DFT results

[r²SCAN] Na₃Rh₄Si₄ in I4̄3m: theoretical band gap = 0.00 eV
[HSE] Ba₃P₁₄ in P1̄: theoretical band gap = 2.43 eV
[GGA-PBE] ZrWZn in Imma: theoretical band gap = 0.00 eV
[HSE] CdAs in P4₂/mnm: theoretical band gap = 0.52 eV
[HSE] CaBiO₂Cl in I4mm: theoretical band gap = 3.37 eV
[r²SCAN] LuInS₂ in R3̄m: theoretical band gap = 0.97 eV
[HSE] Rb₂BaOsO₆ in R3̄: theoretical band gap = 2.22 eV
[HSE] CdIn2Cl4 in I4/mmm: theoretical band gap = 3.21 eV
[HSE] K₂AuAlAs₂ in Ibam: theoretical band gap = 1.90 eV
[an optimally tuned hybrid with spin-orbit coupling] tungsten(VI) chloride in Cm: theoretical band gap = 3.18 eV
[r2SCANh] lanthanum lutetium oxide in Pnma: theoretical band gap = 5.91 eV; vs experiment: optical gap = 5.6 eV (perovskite)
[r²SCAN] Hf₂Ni₃Be in P6₃/mmc: theoretical band gap = 0.00 eV
[r2SCAN+rVV10] Li₂CrSe₂ in I4̄2d: theoretical band gap = 0.00 eV
[HSE] RbCu2Br3 in Cmcm: theoretical band gap = 3.41 eV
[HSE06+D3] rhombohedral BFO in R3c: theoretical band gap = 3.44 eV
[r2SCAN+rVV10] K₂AgPdF₅ in P4/mmm: theoretical band gap = 0.66 eV